NaFeS2 in C2/m / r2SCAN+rVV10 (remark: elastically unstable) / elastic constant C$_{44}$: 1.3 GPa / elastic constant C$_{55}$: 3.4 GPa / elastic constant C$_{66}$: -1.6 GPa / elastic constant C$_{15}$: -1.1 GPa / elastic constant C$_{25}$: -1.7 GPa / elastic constant C$_{35}$: 0.5 GPa
Sr$_4$Nb$_2$O$_9$ in Immm, No. 71 / r²SCAN / valence-band separation E$_{v1}$ − E$_{v2}$: 0.09 eV
Y3ScRh in C2/m / r²SCAN / Drude plasma frequency: 1.80 eV / root mean square (RMS) electron velocity on the Fermi surface: 1.87 ×10⁵ m/s / ρ$_{0λ}$ product: 30.4 ×10⁻¹⁶ Ω m² / minimum plasma frequency: 1.67 eV / maximum plasma energy ħω_p: 1.94 eV / best-axis ρλ: 26.5 ×10⁻¹⁶ Ω m²
BaAu$_8$Bi$_3$ in P3m1, No. 156 / r²SCAN / DOS(E$_F$): 0.23 per eV per atom
Ac2MgSnS6 in P21/c / r²SCAN / distance to the convex hull: 10 meV per atom / atomisation energy per atom: 4.74 eV atom⁻¹ / density ρ: 5.46 g/cm^3 / energy of formation including the spin-orbit interaction: -1.758 eV atom⁻¹
Na$_4$CrV$_3$O$_8$ in C2/m, No. 12 / r2SCAN+U shifted to the HSE06 gap / n(0): 1.98 / clamped-ion dielectric permittivity ε(∞): 3.91 / index of refraction at 589 nm: 2.05 / long-wavelength birefringence: 0.273 / birefringence (λ = 589 nm): 0.372 / optical absorption edge at 1 μm⁻¹ (direct transitions only): 2.95 eV
NiRuPt$_{14}$ in Amm2, No. 38 / r²SCAN / volume per atom: 15 Å3/atom
C$_6$H$_{10}$N$_8$O$_{12}$Sr in C2/c, No. 15 / r2SCAN+rVV10 / in-plane electron effective mass: 9.7 m₀ / m$_e$* (DOS): 14 m₀ / N$_c$ at room temperature: 1.4e+21 cm^-3 / energy separation to the next conduction band: 0.00 eV / hole effective mass: 6.5 m₀ / m$_h$* (∥ layers): 4.4 m₀
P$_4$N$_4$Br$_8$ in P4$_2$/n, No. 86 / r2SCAN+rVV10 shifted to the HSE06 gap / n(0): 1.89 / clamped-ion dielectric permittivity ε(∞): 3.58 / index of refraction at 589 nm: 1.93 / long-wavelength birefringence: 0.102 / birefringence (λ = 589 nm): 0.112 / Abbe coefficient: 31 [lab value: P4N4Br8 (Pnma): refractive index 1.742 (single crystal, middle principal value)]
Na$_3$NpO$_4$ in Fmmm, No. 69 / r2SCAN shifted to the HSE06 gap / optical absorption edge at 1 μm⁻¹ (direct transitions only): 3.22 eV / computed absorption onset relative to the band gap: 0.00 eV / optical absorption edge at 10 μm⁻¹ (direct transitions only): 3.22 eV / α$_{direct}$ at λ = 589 nm: 0.00 per μm / limiting efficiency of a 0.5-micrometre-thick solar cell based on the direct absorption spectrum: 2.5 %
Hg$_3$BeTe$_4$ in P$\bar{4}$3m, No. 215 / r2SCAN+rVV10 shifted to the HSE06 gap / α$_{direct}$ at λ = 589 nm: 12 per μm / limiting efficiency of a 0.5-micrometre-thick solar cell based on the direct absorption spectrum: 28.9 %
Sr$_2$AgFe$_2$N$_3$ in C2/c, No. 15 / r²SCAN / elastic constant C$_{46}$: -10.4 GPa
Y$_4$GaGeN in Cmcm, No. 63 / r²SCAN / reflectance (λ = 450 nm): 39 % / reflectance (λ = 550 nm): 41 % / reflectance (λ = 633 nm): 49 % / reflectance (λ = 650 nm): 50 %
Au2Zn4Sn in P42/mnm / r²SCAN / absorption cross section per unit volume of a small sphere in water from 400 to 700 nm: 10 μm²/μm³ / absorption cross section per unit volume of a small sphere in water from 700 to 1350 nm: 2.2 μm²/μm³
Mn$_2$FeNiN in P4/mmm, No. 123 / r²SCAN / interband contribution to ε$_2$ at 3 eV: 16 / interband contribution to ε$_2$ at 5 eV: 8.0
Sc$_5$AgGa$_4$ in P4/mmm, No. 123 / r²SCAN / volume per atom: 19 Å3/atom
PtGeO4 in C2/m / r2SCAN+rVV10 / bulk modulus B: 88 GPa
SrCu(CO$_3$)$_2$ in P$\bar{1}$, No. 2 / r2SCAN+U / computed minimum direct energy gap: 2.45 eV
RaAgF4 in I4/mcm / r²SCAN / net spin moment: 0.0 μB per atom
α-KMo$_2$O$_2$(PO$_4$)(P$_2$O$_7$) / r2SCAN+U / bulk modulus B: 37 GPa
ZnScInTe$_3$ in Pnma, No. 62 / r2SCAN+rVV10 / V$_{zz}$ at the Zn nucleus: -1.20 ×10²¹ V/m² / electric field gradient asymmetry η at the zinc nucleus: 0.29 / Zn NQCC (absolute value): 3.55 MHz / highest-frequency Zn NQR line: 1.05 MHz / V$_{zz}$ at the Sc nucleus: -0.55 ×10²¹ V/m² / electric field gradient asymmetry η at the scandium nucleus: 0.94
SrLaIn4 in Imm2 / r²SCAN / minimum In–In interatomic distance: 2.93 Å / d$_{NN}$(La–In): 3.47 Å / d$_{NN}$(Sr–In): 3.50 Å
K3Ce3PaS8 in R-3m / r2SCAN+rVV10 / site-resolved magnetic moment (Ce): 1.00 μB / site-resolved magnetic moment (Pa): 0.88 μB
Rb$_2$MnBr$_6$ in Fm$\bar{3}$m, No. 225 / r2SCAN+U+rVV10 shifted to the HSE06 gap / α$_{direct}$ at λ = 589 nm: 49 per μm / limiting efficiency of a 0.5-micrometre-thick solar cell based on the direct absorption spectrum: 23.1 %